DFT results

| crystal | symmetry | functional | density of states N(E) averaged over approximately EF ± 0.2 eV [states/eV per atom] | average Fermi velocity [10⁵ m/s] |
|---|---|---|---|---|
| LiAg2Al | P4/mmm | r2SCAN | 0.236 | 12.85 |